First-principles data

crystal, system, method, remark, result
Sb replacing As at the interface between Al0.5Ga0.5As and the GaAs(001) substrate, areal density 0.78 × 10¹⁴ cm⁻², DFT (r2SCAN), -, ΔE_seg (GaAs bulk → interface) 0.00 eV; ΔE_seg (Al0.5Ga0.5As bulk → interface) -0.15 eV; shift of the VBO and CBO (Al0.5Ga0.5As − GaAs) 0.00 eV
P substituting for Ge or Si at the Ge/Si(110) heterointerface, areal density 0.8 × 10¹⁴ cm⁻², DFT (r2SCAN), -, solute segregation energy ΔE_seg referenced to a bulk-like site in Si 0.02 eV; solute segregation energy ΔE_seg referenced to a bulk-like site in Ge -0.02 eV
Se_Si substitutional impurity at the TiSi(001)∥Si(111) interface, areal density 1.95 × 10¹⁴ cm⁻², hybrid DFT (HSE06), the contact is strongly strained; a lone dopant may differ; an idealized interface; the same calculation in r2SCAN failed its lab check, solute segregation energy ΔE_seg referenced to a bulk-like site in Si -1.80 eV; ΔE_seg (TiSi bulk → interface) -1.04 eV; ΔE for impurity transfer (bulk Si → bulk TiSi) -0.76 eV
Si0.5Ge0.5/Si(001) interface containing H interstitials, areal density 0.84 × 10¹⁴ cm⁻², DFT (r2SCAN), the alloy is an ordered stand-in, solute segregation energy ΔE_seg referenced to a bulk-like site in Si 0.01 eV; ΔE_seg (Si0.5Ge0.5 bulk → interface) -0.10 eV